DFT results

## the aqueous cleavage of the Sn-O bond of Sn(CH3)(OH)2-OSn(OH)2CH3 (a cluster model of a tin-oxo resist) by H2O2 (keeping its O-O bond), 3 further explicit waters, etchant at 1 mol/L, a path on which the metal first binds the new group
LC-ωPBE-D3(BJ)/SMD//B3LYP-D4 results
remark: this method missed its lab check; includes the metal's uptake of water; the metal may hold too few waters; forms with a further bridge, which can be much lower, were left out
G_rel of the reactant complex (RC) at 25 °C, with the infinitely separated reactants set to zero: -11.2 kJ/mol
Gibbs free energy of the first transition state (Sn-O bond formation) relative to the separated reactants at 25 °C: 0.1 kJ/mol
G_rel of the 1st intermediate (intact bond, new metal-bound group other than H2O, T = 25 °C, referenced to separated reactants): -7.2 kJ/mol
TS2 free energy referenced to the free reactants (H-transfer step, T = 25 °C): -1.2 kJ/mol
Gibbs free energy of the second intermediate (bond intact, new non-water ligand on the metal) relative to the separated reactants at 25 °C: -5.4 kJ/mol
free energy at 25 °C of the third activated complex (cleavage of the Sn-O bond) with the separated reactants taken as zero: 4.5 kJ/mol

## aqueous-phase B–O bond breaking in the BF₂-OSi(OH)₃ borosilicate-glass cluster model by anionic OH⁻ with N(CH₃)₄⁺, with 3 extra water molecules treated explicitly, 1 mol L⁻¹ preassembled etchant, via an associative pathway
r²SCAN-D4/SMD//B3LYP-D4 results
remark: this method missed its lab check
G_rel of the reactant complex (RC) at 25 °C, with the infinitely separated reactants set to zero: -33.2 kJ/mol
Gibbs free energy at 25 °C of adduct intermediate Int1 referenced to the infinitely separated reactants: -115.5 kJ/mol
G_rel of the 2nd TS (3 H transfers, T = 25 °C, zero at isolated reactants): -35.5 kJ/mol
ΔG of the second intermediate vs. separated reactants (adduct, 25 °C): -33.1 kJ/mol
free energy at 25 °C of the third activated complex (cleavage of the B-O bond) with the separated reactants taken as zero: -29.9 kJ/mol
relative Gibbs energy of the post-reaction complex (25 °C, separated reactants as zero): -113.6 kJ/mol